DFT results

When chalcopyrite LiGaTe2(110) is calculated with r2SCAN+rVV10, the surface energy is 0.44 J m⁻².

When Hf2ZnSb3(111) (P-4m2) is calculated with DFT-r2SCAN, the surface energy is 0.94 J m⁻².

We ran r2SCAN+rVV10 on the (103) surface of CaGa2SnAs4 (I-42m) and found that its surface energy is 0.61 J m⁻².

When the (110) surface of ZnSb2O4 (P42/mbc) is calculated with DFT-r2SCAN, the surface energy is 0.26 J m⁻².

We ran r2SCAN+rVV10 on Ag2HgSiSe2S2(120) (Pmn21) and found that its surface energy is 0.32 J m⁻².

We ran DFT-r2SCAN on CaNiZn(0001) (P-62m) (no spin) and found that its surface energy is 0.79 J m⁻².

When BaY2MgO5(110) (Immm) is calculated with DFT-r2SCAN, the surface energy is 1.14 J m⁻².

We ran DFT-r2SCAN on BaPd2S4(001) (P21/m) (remark: may be polar) and found that its surface energy is 0.67 J m⁻².

We ran DFT-r2SCAN on K2LiGaF6(100) (Fm-3m) and found that its surface energy is 0.53 J m⁻².

When the (310) surface of CuCdAlS3 (C2221) is calculated with DFT-r2SCAN, the surface energy is 0.58 J m⁻².

We ran DFT-r2SCAN on Sr2La2MgTi3O12(100) (P1) and found that its surface energy is 1.26 J m⁻².

We ran r2SCAN+rVV10 on V5Ru2Os(112) (I4/mmm) and found that its surface energy is 3.61 J m⁻².

When GdAuTe2(001) (P-421m) is calculated with DFT-r2SCAN, the surface energy is 0.28 J m⁻².

We ran r2SCAN+rVV10 on scheelite-type CaZnF4(001) and found that its surface energy is 0.74 J m⁻².

We ran r2SCAN+rVV10 on P(02-1) (P-1) and found that its surface energy is 0.15 J m⁻².

When ordered Zr0.25Ti0.75N(01-15) (R-3m) is calculated with DFT-r2SCAN, the surface energy is 1.84 J m⁻².

When Bi8Se3(01-15) (R-3m) is calculated with r2SCAN+rVV10, the surface energy is 0.49 J m⁻².

When A15 V3Au(310) is calculated with DFT-r2SCAN, the surface energy is 2.36 J m⁻².

We ran DFT-r2SCAN on the (100) surface of Li2Zn3Ti6O16 (P21) and found that its surface energy is 0.96 J m⁻².

When InAl2N3(010) (Cmc21) is calculated with DFT-r2SCAN, the surface energy is 2.02 J m⁻².

We ran DFT-r2SCAN on BaTe4O9(100) (C2/c) and found that its surface energy is 0.35 J m⁻².

We ran DFT-r2SCAN on ordered Ga0.5Al0.5Sb(211) (P-4m2) and found that its surface energy is 0.69 J m⁻².

We ran DFT-r2SCAN on double perovskite Ba2InNbO6(100) and found that its surface energy is 1.15 J m⁻².

We ran DFT-r2SCAN on Ca3Mg4In4(001) (Immm) and found that its surface energy is 0.77 J m⁻².

When Y2AlGe2Si(100) (Pnma) is calculated with DFT-r2SCAN, the surface energy is 0.84 J m⁻².

We ran DFT-r2SCAN on the (301) surface of PdB2O4 (I-42d) (remark: may be polar) and found that its surface energy is 1.22 J m⁻².

We ran DFT-r2SCAN on hexagonal Fe3Sn(11-20) and found that its surface energy is 1.44 J m⁻².

When ordered CuIn0.5Al0.5Se2(121) (I-4) is calculated with r2SCAN+rVV10 (remark: may be polar), the surface energy is 0.71 J m⁻².

When Hf4SiN2(023) (Cmcm) is calculated with DFT-r2SCAN, the surface energy is 2.03 J m⁻².

When Sc5Al3(111) (C2/m) is calculated with DFT-r2SCAN, the surface energy is 1.39 J m⁻².

We ran r2SCAN+U on Ni4V2O9(0001) (P-3c1) and found that its surface energy is 1.15 J m⁻².

When the (11-1) surface of BaSc2F8 (C2/m) is calculated with DFT-r2SCAN (remark: may be polar), the surface energy is 1.28 J m⁻².